DFT results

r2SCAN + T-matrix and Boltzmann transport predicts that C-site P (PC) in 3C-SiC (charge +1, no free-carrier scattering, 1e20 defects/cm³) (remark: this method missed its lab check on dopants that give free carriers; the defect's scattering is probably a little low; may not be converged in the phonon mesh) has a lattice thermal conductivity at 200 K of 545 W/(m K), a lattice thermal conductivity at 400 K of 239 W/(m K) and a lattice thermal conductivity at 600 K of 158 W/(m K).